{"compound": "SrLi2Te2", "space_group": "No. 139", "method": "revTPSS", "remark": "doubtful", "conduction-band effective mass [m0]": 0.35}